1. Ag2Mo2O7 [P-1], Cl on O's site, site 2i at 0.17 0.05 0.67, in equilibrium with the phases into which the crystal would decompose: r2SCAN with HSE06 band edges defect formation energy at mid-gap 1.48 eV
2. PtOF2 [Pca21], Cl on O's site, in equilibrium with the phases into which the crystal would decompose: r2SCAN+rVV10 with HSE06 band edges (remark: further charges may be stable) defect formation energy at mid-gap 2.56 eV
3. monoclinic CaAgSbTe3 [P21/m, monoclinic], fluorine-on-tellurium substitution (FTe), 2e site, x = 0.58, y = 0.25, z = 0.34, in the growth limit that most favours the defect: r2SCAN+rVV10 with HSE06 band edges defect formation energy at mid-gap 1.57 eV
4. β-GeSe2, germanium antisite on the selenium site (GeSe), 4e site, x = 0.17, y = 0.02, z = 0.19, in the growth limit that most favours the defect: r2SCAN+rVV10 with HSE06 band edges defect formation energy at mid-gap 1.37 eV
5. monoclinic Sb4(P2Se6)3 [P21/c, monoclinic], vacant phosphorus site (VP), 4e site, x = 0.25, y = 0.65, z = 0.69, in the growth limit that most favours the defect: r2SCAN+rVV10 with HSE06 band edges defect formation energy at mid-gap 1.11 eV
6. orthorhombic KCaF3 [Pnma, orthorhombic], yttrium-on-calcium substitution (YCa), at the chemical potential limit most favorable to the defect: r2SCAN with HSE06 band edges (remark: further charges may be stable) defect formation energy at mid-gap -2.43 eV
7. Zr2Pt2GaBi [I-42d], Te on Bi's site, in the growth that favours it most: r2SCAN with HSE06 band edges (remark: further charges may be stable) defect formation energy at mid-gap 0.34 eV
8. orthorhombic CuInZrSe3 [Cmcm, orthorhombic], nitrogen-on-selenium substitution (NSe), 8f position, fractional coordinates 0, 0.37, 0.05, synthesis conditions most favouring the defect: r2SCAN with HSE06 band edges defect formation energy at mid-gap 1.25 eV